Computed values

When Y₃PS₂ (C2/m, #12) (C2/m ordered phase) is calculated with GGA-PBEsol, the mean density of states in a window of roughly ±0.4 eV centred on EF is 0.354 states/eV per atom and the configurational energy (Immm ordering taken as zero) is 1.592 meV/atom.